Computed values

formula & system & theory & remark & result \\
\hline
GaN:O (P6₃mc) with [O] = 9.2×10²⁰ cm⁻³ (2.08% of N sites) & neutral dopants on a regular lattice, r2SCAN cell of the dopant-free crystal, SOC off & DFT-r2SCAN & not checked against measurements & Fermi energy measured from the bottom of the conduction band 1.139 eV \\
low-density a-InGaZnO$_4$ (ρ = 5.24 g/cm³) & O atom (bonded to 3 Ga; 3.65 Å from the defect) at interstitial H (charge +1; as a hydroxyl; nearest metals Zn at 2.4 Å, In at 2.6 Å, In at 2.9 Å, In at 3.1 Å and Ga at 3.2 Å) & DFT-r2SCAN & not checked against measurements; a learned potential made the glass; without the cell's charged background, about 0.2 eV higher per unit of positive charge; with the core hole its sign may differ & O 1s binding energy shift in the initial-state approximation, relative to the O mean in the pristine film 0.71 eV; initial-state O 1s core-level shift (CLS) from the same atom's binding energy in the pristine structure 0.07 eV \\